Calculated properties

[PBEsol ΔSCF on r2SCAN geometries] h-BN [P63/mmc], B on N's site next to Be on B's site, at the measured lattice, charge +3, atom: Be with 3 N at 1.73 to 1.78 Å and 1 B at 2.00 Å, part of the defect (remark: such values missed their lab check, which had only other elements): core-level Be 1s binding-energy shift (relative to Be on B's site at charge -1) = 7.73 eV
[r2SCAN ΔSCF] zinc-blende gallium arsenide [F-43m, #216], complex of a lithium interstitial defect and a beryllium-on-gallium substitution (Li_i–Be_Ga), charge 0, atom: Be with 4 As at 2.24 to 2.35 Å and 1 Li at 2.41 Å, part of the defect (remark: such values missed their lab check, which had only other elements; one k-point can split like atoms by about 0.3 eV): core-level Be 1s binding-energy shift (relative to Be on Ga's site at charge -1) = 0.45 eV
[HSE06 ΔSCF on r2SCAN geometries] hexagonal gallium nitride, complex of a sulfur-on-nitrogen substitution and a beryllium-on-gallium substitution (SN–BeGa), charge 0, atom: Be with 3 N at 1.75 to 1.76 Å and 1 S at 2.14 Å, part of the defect (remark: such values missed their lab check, which had only other elements): core-level Be 1s binding-energy shift (relative to Be on Ga's site at charge -1) = 0.45 eV
[r2SCAN ΔSCF] beta-gallium oxide [C2/m, #12], complex of a hafnium-on-gallium substitution and a beryllium-on-gallium substitution (HfGa–BeGa), charge 0, on the Ga site with 6 O at 1.94 to 2.08 Å and the Ga site with 4 O at 1.84 to 1.87 Å, atom: Be with 4 O at 1.63 to 1.74 Å, part of the defect (remark: such values missed their lab check, which had only other elements): core-level Be 1s binding-energy shift (relative to Be on Ga's site at charge -1) = 0.48 eV